{"formula": "RbLiPbCl6", "sg": "P312, no. 149", "xc": "r2SCAN+rVV10", "hole mass (in the ab plane) [m_e]": 6.4, "hole mass (along c) [m_e]": 43}
{"formula": "Bi2CuPaS6", "sg": "R3, no. 146", "xc": "r2SCAN+rVV10", "hole mass (in the ab plane) [m_e]": 1.9, "hole mass (along c) [m_e]": 4.2}
{"formula": "LiBaYO3", "sg": "Cmcm, no. 63", "xc": "r2SCAN", "hole mass (along a) [m_e]": 1.9, "hole mass (along b) [m_e]": 2.4, "hole mass (along c) [m_e]": 3.7}
{"formula": "CsYP2O7 (cesium yttrium diphosphate)", "sg": "P21/c, no. 14", "xc": "r2SCAN", "hole mass (along b) [m_e]": 9.0, "hole mass (at 9° from the normal to the ab plane) [m_e]": 10, "hole mass (at 9° from a) [m_e]": 41}
{"formula": "CsNaPdBi2", "sg": "Cmcm", "xc": "r2SCAN+rVV10", "hole mass (along c) [m_e]": 0.38, "hole mass (along b) [m_e]": 1.2, "hole mass (along a) [m_e]": 1.7}
{"formula": "CsAg2BiS3", "sg": "P21/c, no. 14", "xc": "r2SCAN+rVV10", "hole mass (along b) [m_e]": 0.79, "hole mass (at 5° from c) [m_e]": 1.2, "hole mass (at 5° from the normal to the bc plane) [m_e]": 4.9}
{"formula": "RbNaPH", "sg": "P3m1", "xc": "r2SCAN+rVV10", "hole mass (in the ab plane) [m_e]": 1.5, "hole mass (along c) [m_e]": 3.5}
{"formula": "NaTl2V3F12", "sg": "R-3m", "xc": "r2SCAN+U", "hole mass (in the ab plane) [m_e]": 4.4, "hole mass (along c) [m_e]": 35}
{"formula": "ZnCoGe2O6", "sg": "P21/c, no. 14", "xc": "r2SCAN+U", "hole mass (at 3° from c) [m_e]": 6.6, "hole mass (along b) [m_e]": 25}
{"formula": "Rb2WBr4Cl2", "sg": "C2/m", "xc": "r2SCAN+U+rVV10", "hole mass (at 16° from c) [m_e]": 1.6, "hole mass (at 16° from the normal to the bc plane) [m_e]": 2.9, "hole mass (along b) [m_e]": 7.3}
{"formula": "C20H19Br", "sg": "Pc, no. 7", "xc": "r2SCAN+rVV10", "hole mass (at 14° from the normal to the ab plane) [m_e]": 10, "hole mass (along b) [m_e]": 21, "hole mass (at 14° from a) [m_e]": 35}
{"formula": "BaPd(PO4)2", "sg": "C2/m, no. 12", "xc": "r2SCAN", "hole mass (along b) [m_e]": 2.0, "hole mass (along a) [m_e]": 4.1}
{"formula": "KU(PO4)2", "sg": "R-3, no. 148", "xc": "r2SCAN+U", "hole mass (in the ab plane) [m_e]": 49}
{"formula": "Cs6ZnFeO5", "sg": "Cm, no. 8", "xc": "r2SCAN+U+rVV10", "hole mass (along [101]) [m_e]": 18}
{"formula": "Tl4ZrS4", "sg": "P-1, no. 2", "xc": "r2SCAN+rVV10", "hole mass (at 16° from [1−10]) [m_e]": 1.2, "hole mass (at 13° from the normal to the ab plane) [m_e]": 1.9, "hole mass (at 10° from [110]) [m_e]": 3.0}
{"formula": "K3Er2BiTe6", "sg": "C2/m, no. 12", "xc": "r2SCAN+rVV10", "hole mass (along a) [m_e]": 1.3, "hole mass (along b) [m_e]": 1.4, "hole mass (normal to the ab plane) [m_e]": 4.4}
{"formula": "α-cupric pyrophosphate", "xc": "r2SCAN", "hole mass (at 4° from a) [m_e]": 5.4, "hole mass (at 4° from the normal to the ab plane) [m_e]": 36, "hole mass (along b) [m_e]": 48}
{"formula": "SrAg2O2", "sg": "I41/amd", "xc": "r2SCAN", "hole mass (in the ab plane) [m_e]": 1.2, "hole mass (along c) [m_e]": 2.8}
{"formula": "Rb2HfW3O12", "sg": "R-3m, no. 166", "xc": "r2SCAN", "hole mass (in the ab plane) [m_e]": 3.8, "hole mass (along c) [m_e]": 1.5}
{"formula": "BaDy2CuO5", "sg": "Pnma", "xc": "r2SCAN", "hole mass (along a) [m_e]": 9.8, "hole mass (along b) [m_e]": 16, "hole mass (along c) [m_e]": 35}
{"formula": "AgZnCo2F8", "sg": "Cmmm, no. 65", "xc": "r2SCAN+U", "hole mass (along c) [m_e]": 4.4, "hole mass (along a) [m_e]": 45}
{"formula": "C7H12AgNO3S", "sg": "C2, no. 5", "xc": "r2SCAN+rVV10", "hole mass (along b) [m_e]": 1.1, "hole mass (along a) [m_e]": 36}
{"formula": "Mn3O4F2", "sg": "P1, no. 1", "xc": "r2SCAN+U", "hole mass (at 23° from [101]) [m_e]": 1.9, "hole mass (at 7° from [10−1]) [m_e]": 8.3, "hole mass (at 7° from the normal to the ac plane) [m_e]": 15}
{"formula": "Ba2MgS2Br2", "sg": "I4/mmm, no. 139", "xc": "r2SCAN+rVV10", "hole mass (in the ab plane) [m_e]": 0.63}